Simulation summary

the reaction CH2CC* → CH2* + C2* on Al-terminated Ni2Al3(10-11) by RPBE//rev-vdW-DF2 => activation barrier from the adsorbed reactant 1.27 eV
formation of CH₃C(CH₂)(CH₃)NH₂* and H* from (CH₃)₃CNH₂* on the Rh(111) slab with Cp preadsorbed at a surface density of 1.9 nm⁻², 1.57 nm² cell by r2SCAN+rVV10//rev-vdW-DF2 (remark: the same calculation in rev-vdW-DF2 missed its lab check on clean surfaces' barriers; the slab's lower magnetic state isn't used) => activation barrier from the adsorbed reactant 0.74 eV
reaction Ru(acac)2(CO)2* → Ru(acac)2(CO)* + CO* on Al-terminated RuAl(100) precovered with 1.9 acac per nm², 1.61 nm² cell, acac: acetylacetonate by r2SCAN+rVV10//rev-vdW-DF2 (remark: the same calculation in rev-vdW-DF2 missed its lab check on clean surfaces' barriers; an adsorbed state may be short-lived) => activation barrier from the adsorbed reactant 1.21 eV
dissociation of adsorbed SiH₃N(CH₃)₂ into adsorbed SiH₂N(CH₃)₂ and H on N(CH₃)₂-precovered Co/Si-terminated CoSi(100) (3.4 N(CH₃)₂/nm²), 1.17 nm² cell by r2SCAN+rVV10//rev-vdW-DF2 (remark: the same calculation in rev-vdW-DF2 missed its lab check on clean surfaces' barriers; the layer rearranges into a higher form than its reference, and a lower one may exist; it may split as it lands; the slab's lower magnetic state isn't used) => activation barrier from the adsorbed reactant 0.06 eV
reaction Al(N(CH3)2)(Cp)* → Al(Cp)* + N(CH3)2* on Al-terminated D023-ZrAl3(110) by rev-vdW-DF2 (remark: this method missed its lab check) => activation barrier from the adsorbed reactant 0.78 eV
CH₂C(CH₂)NCH* → CH₂C(CH₂)N* + CH* on the Ni/Si-terminated NiSi(010) surface (b < a < c) by optB88-vdW//rev-vdW-DF2 (remark: the same calculation in rev-vdW-DF2 missed its lab check; the saddle has no imaginary mode on a rigid slab) => activation barrier from the adsorbed reactant 1.09 eV
Hf(HCl)NCl* dissociation into HfNCl* and HCl* on the Hf/N-terminated HfN(100) surface by rev-vdW-DF2 (remark: this method missed its lab check; freeing the products takes more than this barrier; a reactant or product has no intact minimum) => activation barrier from the adsorbed reactant 0.25 eV
the reaction CH2* → CH* + H* on Al/Cu-terminated η2-CuAl(001) (axes b < c < a) by rev-vdW-DF2 (remark: this method missed its lab check) => activation barrier from the adsorbed reactant 1.59 eV
scission of surface-bound CCHCHC into surface-bound CHCHC and a carbon adatom on Pt(111) by RPBE//rev-vdW-DF2 => activation barrier from the adsorbed reactant 1.85 eV
H elimination from adsorbed SiH₂F₂ to adsorbed SiHF₂ on Si-terminated ZrSi₂(021) (lattice axes c < a < b) by RPBE//rev-vdW-DF2 (remark: DFT didn't follow the whole path; the reactant is unbound in this method, so this means little) => activation barrier from the adsorbed reactant 0.28 eV
CH₃OH* decomposition to CH₃O* + H* over Ir(211) in the presence of coadsorbed ethylcyclopentadienyl (EtCp) at 1.6 nm⁻², 1.82 nm² cell by RPBE//rev-vdW-DF2 => activation barrier from the adsorbed reactant 0.44 eV, reverse activation barrier from the separately adsorbed products 1.16 eV
the reaction Si3H8* → SiH3SiH2* + SiH3* on Si-terminated tetragonal MoSi2(112) precovered with 8.1 Cl per nm², 1.24 nm² cell by RPBE//rev-vdW-DF2 (remark: the surface itself rearranges; the layer has a lower arrangement that the search missed; the layer rearranges into a higher form than its reference, and a lower one may exist; may include a further rebuilding of the surface; DFT didn't follow the whole path; the reactant is unbound in this method, so this means little) => activation barrier from the adsorbed reactant 3.78 eV
Cl–H bond cleavage (HCl* → Cl* + H*) on the F-covered (12.1 atoms/nm²) Si termination of tetragonal WSi₂(112), 1.24 nm² cell by r2SCAN+rVV10//rev-vdW-DF2 (remark: the same calculation in rev-vdW-DF2 missed its lab check on clean surfaces' barriers; the surface itself rearranges; the layer has a lower arrangement that the search missed; the layer rearranges into a higher form than its reference, and a lower one may exist; the search may have missed a lower arrangement of the layer; may include a further rebuilding of the surface; the saddle is mainly another motion than the bond's breaking) => activation barrier from the adsorbed reactant 0.96 eV
SiH₂I₂(ads) → SiH₂I(ads) + I(ads) over Si-precovered (14.4 per nm²) Ru/Si-terminated RuSi(110) of the CsCl type, 0.97 nm² cell by rev-vdW-DF2 (remark: this method missed its lab check on clean surfaces' barriers) => activation barrier from the adsorbed reactant 0.63 eV, energy of the transition state relative to the gas-phase reactant 0.08 eV
the reaction Al(C2H5)3* → Al(C2H5)2* + C2H5* on Al/Co-terminated CoAl(110) precovered with 14.3 Al per nm², 0.91 nm² cell by RPBE//rev-vdW-DF2 (remark: an adsorbed state may be short-lived; it may split as it lands; the saddle has no imaginary mode on a rigid slab; the top lies below the separated reactants or products) => activation barrier from the adsorbed reactant -0.01 eV
elementary step SiH₂Cl₂* → SiH₂Cl* + Cl* on the Pt-precovered (17.7 per nm²) Si-terminated PtSi(011) surface, axes b < a < c, 1.58 nm² cell by optB88-vdW//rev-vdW-DF2 (remark: the same calculation in rev-vdW-DF2 missed its lab check on clean surfaces' barriers; an adsorbed state may be short-lived; it may split as it lands; the path may rise further; only an estimate, as no saddle converged; further bonds break past the saddle) => activation barrier from the adsorbed reactant 0.10 eV